Computed values

atomic N adsorbate on the Si-terminated NiSi$_{2}$ (111) facet, 2.0 N/nm², most stable site
functional: rev-vdW-DF2
vibrational frequency of N in the fixed host (lowest of three modes): 303 cm⁻¹
vibrational frequency of N in the fixed host (middle of three modes): 466 cm⁻¹
vibrational frequency of N in the fixed host (highest of three modes): 654 cm⁻¹